Simulation summary

GGA-PBEsol run on rock-salt RaSe [Fm-3m] finished: formation energy from the elements = -1.9 eV/atom
SCAN+rVV10 run on YTeI [Pmmn, #59] finished: formation energy from the elements = -1.7 eV/atom
RPA@r²SCAN run on Ca2SeTe [P-6m2] finished: formation energy from the elements = -1.9 eV/atom
GGA-PBEsol run on HfGaGe [Imma, #74] finished: formation energy from the elements = -0.2 eV/atom